First-principles data

orthorhombic HfTi$_3$O$_8$ (space group #65), neutral O-site vacancy (site 3 of 3), 24-atom supercell, elemental reference states
functional: optB88-vdW
remark: doubtful: it includes the strain energy of another functional's geometry
formation enthalpy: 5.35 eV

HfTiSi4 (space group Amm2), neutral Ti vacancy, 30-atom cell, from the pure elements
functional: PET-MAD-S 1.6 (machine-learned potential)
formation enthalpy: 3.21 eV

layered α-LiAlO$_2$, neutral Li-site vacancy, 64-atom supercell, elemental reference states
functional: RPBE
remark: doubtful: it includes the strain energy of another functional's geometry
formation enthalpy: 4.64 eV

C16 Al$_2$Cu, neutral Cu-site vacancy, 24-atom supercell, Al-rich conditions
functional: PET-OMAD-S (machine-learned potential)
formation enthalpy: 0.53 eV

orthorhombic HfZr$_2$CN$_2$ (space group #71), neutral N-site vacancy, 30-atom supercell, elemental reference states
functional: r²SCAN
remark: doubtful: it includes the strain energy of another functional's geometry
formation enthalpy: 3.66 eV

monoclinic MgH$_4$O$_2$Cl$_2$ (space group #12), neutral H-site vacancy, 36-atom supercell, elemental reference states
functional: GGA-PBE
formation enthalpy: 3.10 eV

tetragonal MgCuSb (space group #119), neutral Cu-site vacancy, -1.5% biaxial (001) strain, 24-atom supercell, elemental reference states
functional: GGA-PBEsol
formation enthalpy: 0.08 eV

willemite-II Si$_3$N$_4$ (space group #220), neutral N-site vacancy, 28-atom supercell, Si-rich conditions
functional: GGA-PBE
remark: doubtful: it includes the strain energy of another functional's geometry
formation enthalpy: 3.46 eV

orthorhombic KNbO$_3$ (space group #38), neutral H interstitial, 30-atom supercell, elemental reference states
functional: GGA-PBE
remark: doubtful: it includes the strain energy of another functional's geometry
formation enthalpy: 0.62 eV

BaAg2As2 (space group I4/mmm), neutral As vacancy, 25-atom cell, from the pure elements
functional: PET-OMAD-S (machine-learned potential)
formation enthalpy: 0.94 eV

B1 PbS, neutral S-on-Pb antisite defect, 32-atom supercell, S-rich conditions
functional: r²SCAN
formation enthalpy: 1.76 eV

rhombohedral GaAlAsSb (space group #160), neutral Al-site vacancy, 28-atom supercell, elemental reference states
functional: GGA-PBE
remark: doubtful: it includes the strain energy of another functional's geometry
formation enthalpy: 2.44 eV

trigonal WSTe (space group #156), neutral Te self-interstitial, 36-atom supercell, elemental reference states
functional: PBE+D3(BJ)
formation enthalpy: 2.23 eV

YVO4 (space group I41/amd), neutral V-on-Y antisite, 36-atom cell, from the pure elements
functional: GGA-PBEsol
formation enthalpy: 6.11 eV

orthorhombic HfSiC$_2$ (space group #36), neutral O interstitial, (10$\bar{1}$0) biaxial strain ε = +1.5% (indexed on the ordered crystal's axes), 32 atoms per cell, elemental reference states
functional: r²SCAN+D3(BJ)
remark: doubtful: it includes the strain energy of another functional's geometry
formation enthalpy: -2.13 eV

monoclinic In$_5$P$_4$As (space group #8), neutral Cu interstitial, 30-atom supercell, elemental reference states
functional: SevenNet-l3i5 (machine-learned potential)
formation enthalpy: 1.01 eV